At the harmonic transition-state theory on optB88-vdW//rev-vdW-DF2 level, the reaction Hf(N(CH3)2)N* → HfN* + N(CH3)2* on Hf/N-terminated HfN(100) (remark: the same calculation in rev-vdW-DF2 missed its lab check on barriers; the program warned about an electronic state) shows a log10(k_f/s⁻¹) at 200 °C of 3.6, a log10(k_f/s⁻¹) at 300 °C of 5.2, a log10(k_f/s⁻¹) at 400 °C of 6.3 and a log₁₀(k_−1/s⁻¹), reverse step, per site with θ = 1 for each reacting adsorbate, T = 300 °C of 8.2.
At the scalar-relativistic Hartree-Fock level, the Ne + Te system (two neutral atoms in free space) (lowest-lying state found, classical elastic scattering, repulsive part of the interaction, vs. relative kinetic energy) (remark: not checked against measurements) shows a momentum-transfer cross section at 100 eV of 3.47 Å², a momentum-transfer cross section at 300 eV of 2.13 Å², a momentum-transfer cross section at 1000 eV of 1.03 Å² and a momentum-transfer cross section at 3000 eV of 0.484 Å².
According to B3LYP-D4/C-PCM, the first intermediate in the aqueous cleavage of the Si-N bond of SiF3-NHSiH3 (a cluster model of silicon nitride) by HF with HCl (3 further explicit waters, etchant at 1 mol/L, its parts already together, associative path; at this point: adduct) has a Si(central)–N(leaving) bond length of 1.744 Å.
According to PBEsol on HSE06 geometries, Zn incorporated on the Ga sublattice (ZnGa) in β-gallium(III) oxide (C2/m) (charge 0, spin 1/2, on the Ga site with 4 O at a mean 1.84 Å, about Cs symmetry, nucleus: Zn with 4 O at 1.89 to 2.02 Å, part of the defect, 2.02 Å from the atom with the most spin) has a ⁶⁷Zn quadrupolar coupling constant C_Q of 22.5 MHz and an integrated spin magnetization in the atom's Voronoi volume of 0.041 electrons.